Calculated properties

tetragonal Zr8Au (I4/mmm, no. 139), (101) surface plane, film thickness 11.6 Å by HSE → E_vac − EF 3.5 eV
tetragonal RbMnSe2 (I-4m2, no. 119), (100) surface plane, film thickness 3.9 Å by r²SCAN → E_vac − EF 4.8 eV
tetragonal Ni4Cu (I4/m, no. 87), (110) surface plane, film thickness 7.8 Å by GGA-PBEsol → E_vac − EF 4.6 eV
rhombohedral YNi2Ga (R-3m, no. 166), (11-20) surface plane, film thickness 12.3 Å by r2SCAN-L → E_vac − EF 4.1 eV
hexagonal VMoSi (P-62m, no. 189), (10-10) surface plane, film thickness 17.2 Å by r²SCAN → E_vac − EF 4.6 eV
monoclinic V5Pd (C2/m, no. 12), (100) surface plane, film thickness 13.3 Å by HISS → E_vac − EF 3.9 eV
Ir6NiGa5 (Immm), (001) surface, 6.4 Å film by HSE (remark: doubtful) → E_vac − EF 5.1 eV
tetragonal Pd5Ni (P4/mmm, no. 123), (101) surface plane, film thickness 7.9 Å by HSE → E_vac − EF 4.6 eV
Ru4RhAl5, (110)-oriented slab, thickness ≈ 9 Å, indexed as {310} in the underlying cubic cell, In substituted for the outermost Al by HSE → E_vac − EF 4.0 eV
orthorhombic BaCoSi2 (Pmmn, no. 59), (100) surface plane, film thickness 7.7 Å by r2SCAN+rVV10 → E_vac − EF 2.9 eV
TiV2Mo, (110)-oriented slab, ca. 9 Å thick, outermost titanium exchanged for zirconium by HSE → E_vac − EF 4.3 eV
Bi2Sb2S3Te3, neutral point defect Bi(Te) (next to 2 Bi and 1 Sb) in a sheet, calculated in a cell of 20 atoms by optB88-vdW (remark: doubtful) → E_vac − EF 5.2 eV
hexagonal YbCdSn (P-62m, no. 189), (10-10) surface plane, film thickness 19.4 Å by HSE → E_vac − EF 3.5 eV
tetragonal Mn3Ni (I4/mmm, no. 139), (100) surface plane, film thickness 8.7 Å by LDA (remark: doubtful) → E_vac − EF 4.9 eV
rhombohedral Al2AsSb (R-3m, no. 166), (010) surface plane, film thickness 7.6 Å by optB88-vdW → E_vac − EF 4.9 eV
hexagonal Ti3Ir2Ge3 (P-62m, no. 189), (10-10) surface plane, film thickness 6.1 Å by HSE → E_vac − EF 4.5 eV